Compound & Space group & System & Functional & Remark & Relaxation energy in charge state +7, from the equilibrium geometry of charge state +6 [eV] & Relaxation energy in charge state +6, from the equilibrium geometry of charge state +7 [eV] \\
\hline
monoclinic HfO2 & #14 & As substitutional on O, on O bonded to 3 Hf at 2.08 Å on average, magnetization 0 μB per cell at charge +7 and 1 μB per cell at charge +6 & DD-r2SCAN & it has rearranged away from the named sites; one charge is never the lowest (negative U); an unsure charge correction; such values missed their lab check & 2.36 & 2.44 \\